Calculations on neutral Ti on the In site in Ti4ZnInO2 (space group P-6m2) (32-atom supercell) with PBEsol+DMFT yield a largest lasting moment of a d shell in the paramagnet of 0.213 μB and a largest instantaneous moment of a d shell of 1.683 μB.